DFT results

With r2SCAN meta-GGA, we obtain for hexagonal MgV2N3 (magnesium vanadium nitride) (P6_3/mcm) an enthalpy of formation of -1.22 eV atom⁻¹. With phonons alone in PBEsol, at 300 K, we obtain for trigonal Ca2YN2 (calcium yttrium nitride) (P-3m1) an electron MFP at 300 K of 47.8 nm. Calculations on Ca6ZrO8 (Fm-3m) with r2SCAN meta-GGA yield an enthalpy of formation of -3.33 eV atom⁻¹. With r2SCAN meta-GGA, we obtain for a (001)-oriented CeMg2Si2-type BaPd2As2 surface a vacuum work function of 1.97 eV. Calculations on FeRuSi2 (P21) with r2SCAN meta-GGA yield a magnetic moment per atom of 0.00 μ_B/atom. Calculations on Pb2Dy2O7 (Fd-3m) with HSE06 hybrid DFT (remark: without spin-orbit coupling) yield a p-type Fermi surface complexity factor calculated with the HSE06 hybrid functional of 4.0, a hole mass mh along the lowest-mass direction with the HSE06 hybrid functional of 2.22 m_e, a largest eigenvalue of the HSE06 hole effective mass tensor of 2.22 m_e, a HSE06 minimum direct VB1–VB2 splitting near the VBM of 0.00 eV, an assured hole complexity factor calculated with the HSE06 hybrid functional of 4.0 and an assured hole DOS mass mdh calculated with the HSE06 hybrid functional of 5.55 m_e. With DFT (PBEsol), we obtain for Sc4Ru3Sn (Im-3m) a calculated electronic band gap of 0.00 eV. Calculations on rhombohedral Li3Ni3TaO7 (lithium nickel tantalum oxide) (R3) with r2SCAN+U yield an incompressibility of 144 GPa.